formula	symmetry	theory	reflectivity (450 nm) [%]	reflectivity (550 nm) [%]	reflectivity (633 nm) [%]	reflectivity (650 nm) [%]
tetragonal MgIn	I41/amd, no. 141	DFT-r2SCAN	87	86	85	84
orthorhombic Sr3Ag3Zn2	Cmcm, no. 63	DFT-r2SCAN	68	69	69	69
K	Im-3m	DFT-r2SCAN	89	92	93	94
orthorhombic CaPd2Au5	Pbam, no. 55	DFT-r2SCAN	48	54	59	59
Y4RhCu3	Pmm2	DFT-r2SCAN	48	53	58	60
orthorhombic FeCo	Cmmm, no. 65	DFT-r2SCAN	50	52	52	53
monoclinic Pt2CuAu	C2/m, no. 12	DFT-r2SCAN	59	65	67	68
tetragonal CsAlSi	P4/nmm, no. 129	r²SCAN+rVV10	48	39	36	35
monoclinic Nb2Te	C2/m, no. 12	DFT-r2SCAN	50	52	53	53
orthorhombic CuAl	Pmma, no. 51	DFT-r2SCAN	74	71	68	68
tetragonal CuGa8	I4/mmm, no. 139	DFT-r2SCAN	91	92	92	92
hexagonal ScRh6Sb4	P-6m2, no. 187	DFT-r2SCAN	46	49	51	52
monoclinic Sc2Pt2Si	C2/c, no. 15	DFT-r2SCAN	42	48	54	54
monoclinic Y2In2Ga	C2/m, no. 12	DFT-r2SCAN	49	53	52	51
LiAu6In	P-6m2	DFT-r2SCAN	54	76	82	83
hexagonal La3Mg3PtAu2	P-62m, no. 189	DFT-r2SCAN	53	60	63	64
hexagonal Y3ZnAl3Si2	P-62m, no. 189	DFT-r2SCAN	57	55	57	57
tetragonal LaMg4In15	P4/mmm, no. 123	DFT-r2SCAN	84	86	87	87
tetragonal SrMgPd	P4/nmm, no. 129	DFT-r2SCAN	49	62	70	71
hexagonal PaCoAl	P-62m, no. 189	DFT-r2SCAN	59	57	56	56
orthorhombic YGa2Sn2	Cmcm, no. 63	DFT-r2SCAN	73	71	73	74
tetragonal V2Re	I4/mmm, no. 139	DFT-r2SCAN	56	55	56	57
orthorhombic La4InN	Cmcm, no. 63	DFT-r2SCAN	49	56	58	57
Pd5Au2Ga	I4/mmm	DFT-r2SCAN	57	64	67	68
monoclinic Ba2Pd6InBi	C2/m, no. 12	DFT-r2SCAN	53	54	52	51
tetragonal CoNiGa2	P4/mmm, no. 123	DFT-r2SCAN	42	39	44	44
Y2MgPt4Ge3	P-4m2	DFT-r2SCAN	37	42	45	46
TiAu	P4/mmm	DFT-r2SCAN	47	52	49	50
rhombohedral MgIr3Si7	R-3c, no. 167	DFT-r2SCAN	43	42	42	42
MgTa2N3	P63/mcm	DFT-r2SCAN	43	44	46	46
cubic Pd4InSe8	F-43m, no. 216	DFT-r2SCAN	46	50	43	42
orthorhombic Mg2Pt3Cu	Cmmm, no. 65	DFT-r2SCAN	55	57	58	59